DFT results

Formula	System	Functional	d(Ga–Ge) at the TS (bond formed) [Å]	d(Ga–H) at the TS (bond formed) [Å]	Transition-state interatomic distance of the Ge–H bond broken in the reaction [Å]	Lower limit of the transition-state imaginary frequency [cm-1]
hydrogen-passivated germanium (111) surface	reaction GaCH3(g) + H* → GaH(CH3)* (insertion in a surface bond) at a surface Ge atom, cell cross-section 1.25 nm² parallel to the surface	r2SCAN+rVV10	3.45	1.68	1.97	191